r2SCAN predicts that HfZrCo [No. 69] has a total magnetic moment per atom of 0.00 μ_B/atom.

r2SCAN predicts that Rh5Ir3 [P4/mmm] has a G-modulus of 190 GPa, a Young's modulus of 474 GPa, a Poisson coefficient of 0.25, a ρ_calc of 16.3 g/cc, a bulk modulus (K) of 317 GPa and a universal elastic anisotropy index of 0.21.

r2SCAN predicts that Ba4YbRu3O12 [No. 8] has a magnitude of the Yb spin magnetic moment with spin-orbit coupling of 0.79 μB.

r2SCAN predicts that Ba2Pd2Zn3 [No. 12] has a Bader volume averaged over Ba sites of 28.6 Å3, a Bader volume averaged over Pd sites of 24.3 Å3 and a Bader volume averaged over Zn sites of 19.9 Å3.

r2SCAN+rVV10 gives Ca2PbUS6 [No. 146] a S 3p orbital occupancy per atom of 4.7 and an occupied S 3p band center relative to the valence band maximum of -2.09 eV.

r2SCAN gives TiIr4Zn3 [No. 139] an imaginary part of the interband dielectric function at 3 eV of 22 and an imaginary part of the interband dielectric function at 5 eV of 9.8.

r2SCAN gives ScPS [No. 129] an electronic density of states at the Fermi level N(EF) of 0.087 per eV per atom.

r2SCAN predicts that V6CrSn [Pm-3] has an unscreened free-carrier plasma energy ħω_p of 2.64 eV, a lowest-energy plasmon of 20.07 eV, a −ε1/ε2 at 633 nm of 0.14, a solar absorptance of an opaque sample of 36 %, a luminous transmittance T_lum for a 10 nm thin film of 15 % and an absorptive part ε2 of the interband dielectric function averaged from 800 to 2500 nm of 62.